DFT results

| formula | symmetry | system | functional | remark | phonon frequency at 50% cumulative lattice thermal conductivity [THz] | MFP below which phonons contribute 50% of the lattice thermal conductivity [nm] |
|---|---|---|---|---|---|---|
| 4H-SiC | P63mc | Fe on C's site, 4H polytype, quasi-cubic (k) C site, charge +1, 1 unpaired electron, Fe relaxed off the site, like an interstitial beside a vacancy, no free-carrier scattering, 1e20 defects/cm³, 300 K, relaxation-time approximation | r2SCAN + T-matrix and Boltzmann transport | this method missed its lab check on dopants that give free carriers; the defect's scattering is probably a little low; leaves out scattering by the defect's spin or reorientation; may not be converged in the phonon mesh | 2.1 | 2000 |